Computed values

## C2H5 adsorbed on Ir(111) precovered with 1.9 hfac per nm², 1.61 nm² cell, hfac: hexafluoroacetylacetonate
rev-vdW-DF2 results
net Bader charge on the adsorbate: 0.00 e
work function change on adsorption: -0.23 eV
highest harmonic wavenumber of the adsorbate: 2991 cm-1

## Sn(NMe2)4 adsorbed on bare GaN(10-10), coverage 1.01 per nm², intact
r²SCAN+rVV10 results
net Bader charge on the adsorbate: -0.02 e
vacuum level shift on adsorption: -0.96 eV